{"formula": "Pt2GaSi", "sg": "P21/m", "xc": "r²SCAN", "ΔHf [eV per atom]": -0.75}
{"formula": "Ba4GaNbO8", "sg": "P21/c", "xc": "r²SCAN", "ΔHf [eV per atom]": -2.94}
{"formula": "K6MnS4", "sg": "P63mc", "xc": "r2SCAN+rVV10", "ΔHf [eV per atom]": -1.32}
{"formula": "BaMg5Al2", "sg": "Immm", "xc": "r²SCAN", "ΔHf [eV per atom]": -0.11}
{"formula": "Y6Zn5Sn", "sg": "Cmmm", "xc": "r²SCAN", "ΔHf [eV per atom]": -0.46}
{"formula": "CuPdSe", "sg": "C2/m", "xc": "r²SCAN", "ΔHf [eV per atom]": -0.16}
{"formula": "Sr3CaRh", "sg": "C2/m", "xc": "r²SCAN", "ΔHf [eV per atom]": -0.18}
{"formula": "Ac3AlS6", "sg": "Cmc21", "xc": "r2SCAN+rVV10", "ΔHf [eV per atom]": -2.25}
{"formula": "Rb2CuAs", "sg": "Cmcm", "xc": "r2SCAN+rVV10", "ΔHf [eV per atom]": -0.41}
{"formula": "LaMnSi2", "sg": "Cmcm", "xc": "r²SCAN", "ΔHf [eV per atom]": -0.66}
{"formula": "Li3Cu3MnO8", "sg": "R-3m", "xc": "r2SCAN+U", "ΔHf [eV per atom]": -1.37}
{"formula": "CeTcAsN", "sg": "P4/nmm", "xc": "r²SCAN", "ΔHf [eV per atom]": -1.07}
{"formula": "FeCu4Au5", "sg": "P4/mmm", "xc": "r²SCAN", "ΔHf [eV per atom]": -0.02}
{"formula": "CuAu6Al3", "sg": "P21/m", "xc": "r²SCAN", "ΔHf [eV per atom]": -0.24}
{"formula": "Ti4NbCo5", "sg": "P4/mmm", "xc": "r²SCAN", "ΔHf [eV per atom]": -0.35}
{"formula": "PuHO", "sg": "P4/nmm", "xc": "r²SCAN", "ΔHf [eV per atom]": -2.19}
{"formula": "SrY2Ag2Al7", "sg": "R-3m", "xc": "r²SCAN", "ΔHf [eV per atom]": -0.47}
{"formula": "Sc2SbSe", "sg": "P-6m2", "xc": "r²SCAN", "ΔHf [eV per atom]": -1.45}
{"formula": "RbGeBr3", "sg": "R3m", "xc": "r2SCAN+rVV10", "ΔHf [eV per atom]": -1.17}
{"formula": "Ti4TaFe5", "sg": "P4/mmm", "xc": "r²SCAN", "ΔHf [eV per atom]": -0.18}
{"formula": "C28H14Cl2N4", "sg": "P-1", "xc": "r2SCAN+rVV10", "ΔHf [eV per atom]": 0.08}
{"formula": "La6CSe5", "sg": "C2/m", "xc": "r2SCAN+rVV10", "ΔHf [eV per atom]": -1.95}
{"formula": "K3NdAs2S8", "sg": "C2/c", "xc": "r2SCAN+rVV10", "ΔHf [eV per atom]": -1.09}
{"formula": "YMnPaO6", "sg": "P312", "xc": "r2SCAN+U", "ΔHf [eV per atom]": -3.17}